Computed values

tin hafnium fluoride (SnHfF$_{6}$) [Fm$\bar{3}$m, #225]; GLLB-SC; hole mass (harmonic mean over directions) 0.898 m_e
TiSnPtS6 [R3]; HLE16; hole mass (harmonic mean over directions) 1.325 m_e
InBiSb2O6 [Pc]; MGGAC (remark: doubtful); hole mass (harmonic mean over directions) 2.271 m_e
Rb$_{2}$Zn$_{2}$OSe$_{2}$ [C2/m, #12]; HISS; hole mass (harmonic mean over directions) 0.638 m_e; shear modulus (Hill average) 19.32 GPa; Young's modulus (Hill average) 48.11 GPa; highest zone-centre vibration of the computed cell 678.3 cm⁻¹; Poisson's ratio (Hill average) 0.245; longitudinal speed of sound in a polycrystal 3.489 km/s
IrPTe [Pca2$_{1}$, #29]; optB88-vdW; hole mass (harmonic mean over directions) 0.489 m_e
KTlCu2Cl4 [I222]; DFT-PBEsol; hole mass (harmonic mean over directions) 1.601 m_e; shear modulus (Hill average) 5.70 GPa; Young's modulus (Hill average) 15.09 GPa; Poisson's ratio (Hill average) 0.324; longitudinal speed of sound in a polycrystal 2.306 km/s; transverse speed of sound in a polycrystal 1.176 km/s
Cs2Ge2BrCl5 [Cm]; DFT-r2SCAN; hole mass (harmonic mean over directions) 0.945 m_e
sodium lithium magnesium sulfide (NaLiMgS$_{2}$) [P3m1, #156]; r2SCAN+D3(BJ) (remark: doubtful); hole mass (harmonic mean over directions) 1.081 m_e
gold tantalum sulfide (Au$_{3}$TaS$_{4}$) [P$\bar{4}$3m, #215]; DFT-PBEsol; hole mass (harmonic mean over directions) 0.491 m_e; shear modulus (Hill average) 21.06 GPa; Young's modulus (Hill average) 54.09 GPa; elastic constant C11 86.35 GPa; elastic constant C12 19.56 GPa
cesium beryllium phosphide (CsBe$_{4}$P$_{3}$) [P4/mmm, #123]; DFT-PBEsol; hole mass (harmonic mean over directions) 0.290 m_e; shear modulus (Hill average) 44.25 GPa; Young's modulus (Hill average) 105.3 GPa; elastic constant C11 153.8 GPa; elastic constant C12 8.85 GPa
B$_{3}$Al$_{2}$As$_{4}$Sb [R3m, #160]; DFT-r2SCAN; hole mass (harmonic mean over directions) 0.289 m_e
Li$_{2}$SiSeS$_{2}$ [Cc, #9]; r2SCAN+D3(BJ) (remark: doubtful); hole mass (harmonic mean over directions) 0.716 m_e
CaInP [P3m1]; HLE17; hole mass (harmonic mean over directions) 0.342 m_e
thallium indium sulfide (Tl$_{7}$InS$_{4}$) [P3m1, #156]; SCAN+rVV10; hole mass (harmonic mean over directions) 0.426 m_e; energy of mixing from In2S and Tl2S in the P-3m1 structure -4.944 meV/atom
indium aluminum antimonide (In$_{3}$Al$_{4}$Sb$_{7}$) [R3m, #160]; r2SCAN+D3(BJ)-ATM; hole mass (harmonic mean over directions) 0.148 m_e
La$_{2}$OS$_{2}$ [Ibam, #72]; DFT (LDA); hole mass (harmonic mean over directions) 0.635 m_e
Li$_{2}$CdGeBr$_{6}$ [R3, #146]; DFT-r2SCAN; hole mass (harmonic mean over directions) 1.765 m_e
francium sulfide (Fr$_{2}$S$_{3}$) [Cmc2$_{1}$, #36]; DFT-r2SCAN; hole mass (harmonic mean over directions) 3.723 m_e; highest zone-centre vibration of the computed cell 463.8 cm⁻¹
magnesium vanadium oxide (Mg$_{2}$VO$_{3}$) [C2/m, #12]; HSE12 (remark: doubtful); hole mass (harmonic mean over directions) 2.695 m_e
HgTeSeS [C2/m, #12]; HLE16; hole mass (harmonic mean over directions) 0.682 m_e
sodium strontium iodide (Na$_{2}$SrI$_{4}$) [C2/m, #12]; SCAN; hole mass (harmonic mean over directions) 1.945 m_e
KMgAsCl$_{6}$ [P312, #149]; PBEsol+D3 (remark: doubtful); hole mass (harmonic mean over directions) 7.003 m_e
AsN$_{2}$F$_{5}$ [Immm, #71]; rVV10 (remark: doubtful); hole mass (harmonic mean over directions) 4.143 m_e
Ba3Cd3SbAs2H3 [R3]; WC; hole mass (harmonic mean over directions) 1.072 m_e
HgZn3S3Se [R3m]; DFT (LDA); hole mass (harmonic mean over directions) 0.298 m_e
cadmium mercury zinc sulfide (CdHgZn$_{3}$S$_{5}$) [R3m, #160]; r2SCAN-L; hole mass (harmonic mean over directions) 0.477 m_e
NaAcSbH [P-6m2]; TASK; hole mass (harmonic mean over directions) 0.723 m_e
Li2MgCdN2 [R3m]; DFT-r2SCAN; hole mass (harmonic mean over directions) 0.552 m_e
Cs$_{2}$RbBi$_{3}$Te$_{2}$SSe$_{3}$ [P1, #1]; WC (remark: doubtful); hole mass (harmonic mean over directions) 0.847 m_e
NaRbK$_{2}$OI$_{2}$ [I4mm, #107]; DFT-HSE06 (remark: doubtful); hole mass (harmonic mean over directions) 1.769 m_e
actinium zinc vanadium nitride (AcZn$_{2}$VN$_{4}$) [I$\bar{4}$2m, #121]; mBEEF; hole mass (harmonic mean over directions) 0.708 m_e
gold gallium selenide (AuGaSe$_{2}$) [C2, #5]; DFT-PBEsol (remark: doubtful); hole mass (harmonic mean over directions) 1.406 m_e